First-principles data

CuPS3 (P42/mnm), +2.4% uniaxial strain along [001]
functional: DFT (PBEsol)
remark: doubtful
static dielectric constant κ: 10

InTi₂YC (P4/mmm, No. 123), lattice parameters set to ScTi₂InC values
functional: N12
average DOS within approximately ±0.2 eV of the Fermi level: 0.657 states/eV per atom

In₂PBi (R3m, No. 160)
functional: DFT-LDA
formation energy per atom: 0.0 eV per atom

ordered Cd₀.₅Mg₀.₅S (Pmn2₁, No. 31), under uniaxial strain of +1.2% in the [001] direction
functional: r2SCANh
calculated bandgap: 3.0 eV

Ru₃W₅ (Cmmm, No. 65)
functional: DFT (PBEsol)
bulk modulus K: 320 GPa

Co₃Ta (Fmmm, No. 69)
functional: LAK
calculated bandgap: 0.0 eV

Ga₃Os (P4₂/mnm, No. 136), pressure: 6 GPa
functional: GLLB-SC
calculated bandgap: 1.1 eV

ordered Cd₀.₇₅Zn₀.₂₅Se (R3m, No. 160), pressure: 2 GPa
functional: Stillinger-Weber (force field)
lowest ω_opt(Γ) (< 0 if imaginary): 48.60 cm⁻¹

rock-salt zirconium carbide, +1.5% isotropic strain within the (110) plane
functional: r2SCAN meta-GGA
remark: without LO-TO splitting
highest-frequency Γ mode without LO–TO splitting: 405 cm⁻¹
measured: unstrained ZrC (Fm-3m): zone-centre TO phonon 13 THz (zone-centre optical mode, TO and LO not distinguished)

Pt₅YTe (P4/mmm, No. 123)
functional: r2SCAN+SOC
formation energy per atom: -0.6 eV per atom

Sn₂Pt₅Pd (I4/mmm, No. 139)
functional: revTPSS
remark: doubtful: it includes the strain energy of another functional's geometry
formation energy per atom: -0.5 eV per atom

rubidium hydrosulfide (P2₁/m, No. 11)
functional: r2SCAN meta-GGA
static dielectric constant κ: 6